| Compound | Symmetry | Method | Result |
|---|---|---|---|
| CuBeGaSe3 | Cm | r2SCAN meta-GGA | enthalpy of formation -0.7 eV/atom |
| Cs3Sr2Br7 | I4/mmm | r2SCAN meta-GGA | calculated density 3.55 g/cc; formation energy with respect to competing phases 19 meV per atom; cohesive energy per atom 3.48 eV/atom |